Crystal, Space group, Theory, Result
MnPt3Si4Y2, P-4m2, r2SCAN, net magnetization 0.00 μB/atom
BaN2Zr, P4/nmm, r2SCAN, electron density-of-states effective mass 1.0 mₑ; effective density of states at the conduction band edge at room temperature 2.6e+19 cm⁻³; CB1–CB2 separation 0.34 eV; effective mass of holes 0.60 mₑ; hole density-of-states effective mass 1.8 mₑ; effective density of states at the valence band edge at room temperature 6e+19 cm⁻³
K2Na3P3Si, Pnma, r2SCAN+rVV10, CBM effective mass 0.73 mₑ
Li2MnN2, P-3m1, r2SCAN, mean Li Bader volume 2.8 Å3; mean Mn Bader volume 7.5 Å3; mean N Bader volume 14.1 Å3